First-principles data

With r2SCAN+U+rVV10, we obtain for MnPtCl6 [C2] a ΔE_f of -1.01 eV per atom.